Task: estimate the r²SCAN on a learned potential's paths result for K migration by the interstitial mechanism in KCaP3O9 (P-6c2) (charge: 1, path: the easiest).
Answer: diffusion barrier 1.09 eV